First-principles data

low-density amorphous InGaZnO₄ (5.24 g/cm³), O atom (bonded to 2 In, 1 Ga and 1 Zn; 3.89 Å from the defect) at interstitial H (charge -1; as H on metal; nearest metals Ga at 1.6 Å, In at 2.0 Å, Ga at 2.9 Å, Ga at 3.1 Å and Ga at 3.1 Å)
functional: DFT-r2SCAN
remark: not checked against measurements; a learned potential made the glass; usually not the lowest form at this charge; without the cell's charged background, about 0.2 eV higher per unit of positive charge; with the core hole its sign may differ
initial-state contribution to the O 1s binding energy shift from the average over O atoms in the defect-free film: -0.16 eV
initial-state O 1s core-level binding energy shift relative to the same atom in the defect-free structure: -0.18 eV